Calculated properties

We ran DFT-r2SCAN on an O atom (of a hydroxyl; neighbours Zn at 1.98 Å (which has 4 O), In at 2.15 Å (5 O), In at 2.49 Å (6 O); H at 1.020 Å; 1.02 Å from the defect) at interstitial H (charge +1; as a hydroxyl; nearest metals Zn at 2.3 Å, Ga at 2.5 Å, In at 2.6 Å, Zn at 2.8 Å and In at 2.9 Å) in a-InGaZnO₄ at a low density of 5.53 g/cm³ (remark: such values missed their lab check; a learned potential made the glass) and found that its C_Q (e²qQ/h) of ¹⁷O is -3.21 MHz and its EFG asymmetry parameter η is 0.83.
When an O atom (bonded to 1 Ga and 3 Zn; 2.72 Å from the defect) at an O vacancy (charge +2; the missing O was bonded to 2 In and 2 Zn; nearest metals Zn at 1.7 Å, In at 2.6 Å, Ga at 3.0 Å, Zn at 3.1 Å and Zn at 3.2 Å) in amorphous 1:1:2 indium-gallium-zinc oxide is calculated with HSE06 on r2SCAN geometries (remark: such values missed their lab check; a learned potential made the glass; includes a lasting rearrangement of the glass; the sign means little, as η is near 1), the C_Q (e²qQ/h) of ¹⁷O is -2.28 MHz.
When an O atom (bonded to 3 Ga at 1.85 to 1.89 Å) in a-Ga₂O₃ (quenched sample no. 4, free of defects) is calculated with DFT-r2SCAN (remark: such values missed their lab check; a learned potential made the glass), the C_Q (e²qQ/h) of ¹⁷O is 5.48 MHz and the EFG asymmetry parameter η is 0.32.
We ran LAK on r2SCAN geometries on an O atom (bonded to 1 In, 2 Ga and 1 Zn; to 1 In, 1 Ga and 1 Zn without the defect; 2.57 Å from the defect) at interstitial H (charge -1; as H on metal; nearest metals Zn at 1.7 Å, In at 1.8 Å, Ga at 2.8 Å, In at 3.2 Å and Zn at 3.2 Å) in amorphous In-Ga-Zn oxide (In:Ga:Zn = 1:3:2) (remark: such values missed their lab check; a learned potential made the glass; the structure isn't a minimum in HSE06; usually not the lowest form at this charge) and found that its C_Q (e²qQ/h) of ¹⁷O is -2.67 MHz.
We ran HSE06 on r2SCAN geometries on an O atom (bonded to 2 In and 2 Ga; 2.41 Å from the defect) at an O vacancy (charge 0; the missing O was bonded to 1 In and 3 Ga; nearest metals Ga at 1.3 Å, In at 2.2 Å, Ga at 2.4 Å, Ga at 3.0 Å and In at 3.5 Å) in a-In-Ga-O (cation ratio In:Ga = 1:5) (remark: such values missed their lab check; a learned potential made the glass) and found that its C_Q (e²qQ/h) of ¹⁷O is -2.36 MHz.
We ran HSE06 on r2SCAN geometries on an O atom (bonded to 1 In and 2 Ga; 3.54 Å from the defect) at an O vacancy holding one H (charge -1; as H on metal; the missing O was bonded to 1 Ga and 3 Zn; nearest metals Zn at 1.7 Å, Zn at 1.8 Å, Zn at 2.3 Å, Ga at 2.8 Å and In at 3.5 Å) in amorphous In-Ga-Zn oxide (In:Ga:Zn = 1:2:1) (remark: such values missed their lab check; a learned potential made the glass; metals trap two of the electrons, and in HSE06 such forms are almost never as stable as charge +1) and found that its C_Q (e²qQ/h) of ¹⁷O is 6.00 MHz.
When an O atom (bonded to 2 In, 1 Ga and 1 Zn at 1.92 to 2.25 Å) in amorphous 5:1:6 indium-gallium-zinc oxide (quenched sample no. 2, free of defects) is calculated with HSE06 on r2SCAN geometries (remark: such values missed their lab check; a learned potential made the glass; the sign means little, as η is near 1), the C_Q (e²qQ/h) of ¹⁷O is 2.96 MHz.
We ran HSE06 on r2SCAN geometries on an O atom (bonded to 4 In; 2.64 Å from the defect) at an O vacancy holding one H (charge +1; as H on metal; the missing O was bonded to 3 In; nearest metals In at 1.9 Å, In at 2.3 Å, In at 2.4 Å, In at 3.4 Å and In at 4.0 Å) in a-In₂O₃ (remark: such values missed their lab check; a learned potential made the glass; the sign means little, as η is near 1) and found that its C_Q (e²qQ/h) of ¹⁷O is -3.96 MHz.
We ran LAK on r2SCAN geometries on an O atom (bonded to 4 In; 3.29 Å from the defect) at interstitial H (charge -1; as a hydroxyl; nearest metals Ga at 2.3 Å, In at 2.4 Å, In at 2.6 Å, Zn at 2.7 Å and In at 2.9 Å) in amorphous 2:1:2 indium-gallium-zinc oxide (remark: such values missed their lab check; a learned potential made the glass; metals trap two of the electrons, and in HSE06 such forms are almost never as stable as charge +1) and found that its C_Q (e²qQ/h) of ¹⁷O is -1.31 MHz.
When an O atom (bonded to 2 Ga and 1 Zn at 1.82 to 1.94 Å) in amorphous 1:4:1 indium-gallium-zinc oxide (quenched sample no. 1, free of defects) is calculated with LAK on r2SCAN geometries (remark: such values missed their lab check; a learned potential made the glass), the C_Q (e²qQ/h) of ¹⁷O is 5.39 MHz.
When an O atom (bonded to 4 In; 2.84 Å from the defect) at interstitial H (charge +1; as a hydroxyl; nearest metals Zn at 2.2 Å, Zn at 2.6 Å, In at 2.6 Å, In at 2.7 Å and In at 2.8 Å) in amorphous 4:2:3 indium-gallium-zinc oxide is calculated with DFT-r2SCAN (remark: such values missed their lab check; a learned potential made the glass), the C_Q (e²qQ/h) of ¹⁷O is -1.96 MHz and the EFG asymmetry parameter η is 0.64.
We ran HSE06 on r2SCAN geometries on an O atom (bonded to 4 In; 2.48 Å from the defect) at an O vacancy (charge +2; the missing O was bonded to 4 In; nearest metals In at 2.0 Å, In at 2.2 Å, In at 2.3 Å, In at 3.0 Å and Ga at 3.2 Å) in amorphous In-Ga oxide (In:Ga = 3:1) (remark: such values missed their lab check; a learned potential made the glass) and found that its C_Q (e²qQ/h) of ¹⁷O is -3.02 MHz.